r²SCAN predicts that Mg₃Pd₁₂Te (P4/mmm) has a Fermi-level DOS including spin-orbit effects of 0.90 per eV per atom.
r²SCAN gives Rh₃Ge (I4/mcm) a bulk modulus B_0 of 239 GPa.
r2SCAN+rVV10 predicts that Ca₅Ge₂As₂ (Cmce) has an average Ca Bader charge of 1.38 e, an average Ge Bader charge of -1.44 e and an average As Bader charge of -2.02 e.
r²SCAN gives Y₄US₇ (Cm) a calculated E_g of 0.00 eV.
r²SCAN predicts that Sc2Cu2Bi (P4/mbm) has an atomic volume of 18.9 Å³/atom.
r2SCAN+rVV10 predicts that Sr₂GeCl₆ (P2₁/c) has a hull distance of 46 meV per atom, a crystal binding energy relative to isolated atoms of 3.99 eV atom⁻¹ and a ρ of 3.27 g/cm^3.
r²SCAN gives CaRhPdAl₅ (Imm2) a NN Rh–Al separation of 2.37 Å, a NN Pd–Al separation of 2.41 Å and a NN Ca–Pd separation of 3.20 Å.
r²SCAN gives Y₂Zr₂O₅Se₂ (I4/mmm) a principal EFG component V_zz at the Y site of 2.91 ×10²¹ V/m², a quadrupole asymmetry parameter for yttrium of 0.00, a principal EFG component V_zz at the Zr site of 5.06 ×10²¹ V/m², a quadrupole asymmetry parameter for zirconium of 0.00, a magnitude of C_Q(Zr) of 21.5 MHz and a highest Zr NQR frequency of 6.46 MHz.
r²SCAN gives KMo₃S₃ (P6₃/m) a ρ of 4.68 g/cm^3.
r²SCAN predicts that CoPd12Au3 (P4/mmm) has an average Co Bader charge of 0.62 e, an average Pd Bader charge of -0.01 e and an average Au Bader charge of -0.16 e.
r2SCAN+U predicts that Ca2Mn9O13 (P-1) has a logarithmic volume derivative of the magnetic moment of 0.13 and a hydrostatic bulk modulus of 124 GPa.
r2SCAN+rVV10 predicts that C6H12N6O10Zn (P-1) has an effective mass of holes in the [101] direction of 0.87 m_0.
r2SCAN+rVV10 gives Cs₃K₂AuBi₂ (R-3m) a conduction-band effective mass of 0.19 m_0.
r²SCAN gives LaTaIr₂Al (I-4m2) an unscreened Drude plasma energy of 3.44 eV, a minimum unscreened plasma energy over polarizations of 2.57 eV, a ħω of the lowest plasmon of 15.11 eV, a fraction of incident sunlight absorbed by an opaque specimen of 45 %, a T_vis of a 10 nm film of 30 % and a width of the hyperbolic region of 0.00 eV.
r²SCAN gives CaCu₂GaGe (Imm2) a principal EFG component V_zz at the Ca site of 1.32 ×10²¹ V/m², a quadrupole asymmetry parameter for calcium of 0.24, a magnitude of C_Q(Ca) of 1.30 MHz, a highest Ca NQR frequency of 0.277 MHz, a principal EFG component V_zz at the Ga site of 1.73 ×10²¹ V/m² and a quadrupole asymmetry parameter for gallium of 0.81.
r²SCAN gives Sc2Pd2Au (C2/c) a reflectance at 450 nm of 41 %, a reflectance at 550 nm of 47 %, a reflectance at 633 nm of 49 % and a reflectance at 650 nm of 50 %.